According to r²SCAN, Hf substituting for W in NbWCN in Pmm2 (under -4.5% of biaxial strain in the (010) plane (on the ordered crystal's own axes), 1 in 8) has an energy of substitution of -0.75 eV.
According to PBE, Cd at the Hg position in Hg2ZnTe3 in C2, no. 5 (1 in 8) has an energy of substitution of -0.38 eV.
At the PET-MAD-S 1.6 (machine-learned potential) level, Hf at the Ti position in TiTaMo2 in Fm-3m, no. 225 (1 in 8) shows an energy of substitution of 0.19 eV.
According to PET-OMat-S (machine-learned potential), Ge at the Ga position (site 1 of 3) in In2Ga3AlAs6 in Pm, no. 6 (1 in 6) has an energy of substitution of 0.93 eV.
According to rev-vdW-DF2, As at the Te position (site 1 of 3) in ordered W0.5Mo0.5S0.5Te1.5 in P3m1, no. 156 (1 in 12) has an energy of substitution of 0.64 eV.
According to PBEsol, Se at the N position in rock-salt TiN in Fm-3m, no. 225 (1 in 16) has an energy of substitution of 5.23 eV.
At the PET-OMat-S (machine-learned potential) level, Cu at the Mg position (site 2 of 2) in kotoite (Mg3B2O6) (1 in 12) shows an energy of substitution of 5.00 eV.
According to LDA, In at the Si position (site 2 of 3) in ordered Sn0.2Si0.3Ge0.5 in Cm, no. 8 (1 in 9) (remark: doubtful) has an energy of substitution of 0.19 eV.